Calculated properties

Ni₃B(001) (Pnma), nonmagnetic calculation / DFT-LDA / work function 5.40 eV
Ti₂Si(332) (I4/mcm) / DFT-LDA / work function 4.36 eV
PrNi₂Si₂(103) (I4/mmm), nonmagnetic calculation / r2SCAN meta-GGA / work function 3.83 eV
Co₂Al(110) (P4/mmm) / r2SCAN meta-GGA / work function 4.82 eV
MoZn5 (Cmmm), (131) surface / r2SCAN meta-GGA / work function 4.53 eV
Sc₃TlN(111) (Pm3̄m) / r2SCAN meta-GGA / work function 4.25 eV
Fe7Co4Ga (Cmmm), (312) surface / r2SCAN meta-GGA / work function 4.86 eV
Ti₂Ta₄Nb₅(021̄) (P1̄) / r2SCAN meta-GGA / work function 4.42 eV
Magnéli phase V₅O₉(101̄) (P1̄) / r²SCAN+rVV10 / work function 4.90 eV
CsAu₃Ga₂(100) (Pnma) / r2SCAN meta-GGA / work function 2.78 eV
DyPt₂In(101̄3) (P6₃/mmc) / GGA-PBEsol / work function 3.92 eV
Th₂Al₃Si₄(101) (Cmce) / r2SCAN meta-GGA / work function 3.80 eV